NiAl (Pm-3m), vacancy-mediated migration of Na, substituting for Al, as a complex with a vacant Al site; RPBE on r2SCAN geometries (remark: not checked against measurements; an upper bound; activation energies built on it missed their lab check); migration barrier in all three dimensions: 1.87 eV; E$_{saddle}$,max (solute hops) − E$_{min}$ (solute–vacancy pair): 0.92 eV
diffusion of the interstitial Cu along the Σ5 (310)[001] symmetric tilt grain boundary in rock-salt TiN; r²SCAN (remark: not checked against measurements); migration energy along [001]: 2.35 eV; migration energy along [1-30]: 2.84 eV; lowest activation energy for migration along the boundary minus that in the bulk: 1.14 eV; migration barrier in the easiest direction minus the bulk's, plus the segregation energy: -4.63 eV
diamond cubic Si, $\mathrm{W_{i}}$ diffusion, path: the lowest for long-range travel, charge 0; r²SCAN (remark: a change of spin could lower the barrier); migration energy ΔE$_{m}$: 2.29 eV
monoclinic HfO$_{2}$, $\mathrm{H_{i}}$ diffusion, path: the lowest for long-range travel within one plane, charge +1; r²SCAN (remark: not checked against measurements); migration energy ΔE$_{m}$: 0.53 eV
4H-SiC (P6$_{3}$mc), $\mathrm{Al_{i}}$ diffusion, path: the lowest for long-range travel within one plane, charge +1; GGA-PBEsol (remark: not checked against measurements); migration energy ΔE$_{m}$: 1.20 eV
diffusion of the O vacancy in bulk corundum Al2O3, charge 0; GGA-PBEsol (remark: not checked against measurements; not relaxed in its magnetic state); activation barrier for migration: 4.15 eV